| Formula | Space group | System | Method | Result |
|---|---|---|---|---|
| Cu12FeAl3S16 | I-43m | - | r²SCAN | net magnetic moment 0.00 μB/atom |
| Li3Al | Pm-3m | - | r²SCAN | volume 17.3 Å³/atom |
| Ge5Si3Se8S8 | P222, No. 16 | - | HSEsol | formation energy -0.46 eV/atom |
| MgNb2O4 | Pnnm, No. 58 | - | DD-RSH-CAM with spin-orbit coupling | calculated band gap 2.33 eV |
| NaTiOF3 | P21/c | - | HSEsol | calculated least direct gap 4.44 eV; density 3.13 g/cm³; energy above competing phases 44 meV/atom |
| Al2Ti2SnSi2O13 | P312, No. 149 | - | r²SCAN | static dielectric constant 11.3 |
| CsScBr4 | P21/c | temperature: 300 | Boltzmann equation in the hybrid HSE06 | mean width of the phonons, as a share of their frequency, at 300 K by the Boltzmann equation in HSE06 10.09 % |
| Ti3V2Sn3 | P63/mcm | (10-11) surface | r²SCAN | work function 4.08 eV |
| SrPtH4 | C2/c | - | a fit to the RPA's screening (on r²SCAN's bands) | inverse range of the screening 1.28 Å⁻¹ |
| Na6Cu3Ti2GeO12 | Pc, No. 7 | - | r²SCAN+U | bulk modulus 75 GPa |
| AgGaSi2AsP3 | P1, No. 1 | temperature: 300, grain: 50, mass of: As, mass: 31.0 | Boltzmann equation in the hybrid HSE06, with As's mass set to 31 | share of the lattice thermal conductivity that is tunnelling between modes at 300 K by the Boltzmann equation in HSE06, with one element's mass changed 0.43 %; share of the heat-carrying phonons' scattering that is by four-phonon collisions at 300 K by the Boltzmann equation in HSE06, with one element's mass changed 7.0 %; free path beyond which half of the heat is carried at 300 K by the Boltzmann equation in HSE06, with one element's mass changed 372.0 nm; lattice thermal conductivity along a at 300 K by the Boltzmann equation in HSE06, with one element's mass changed 16.10 W/(m K); lattice thermal conductivity along b at 300 K by the Boltzmann equation in HSE06, with one element's mass changed 16.03 W/(m K); lattice thermal conductivity along c at 300 K by the Boltzmann equation in HSE06, with one element's mass changed 14.31 W/(m K) |
| NbMn2P12 | C2/c, No. 15 | - | r²SCAN | volume 14.9 Å³/atom |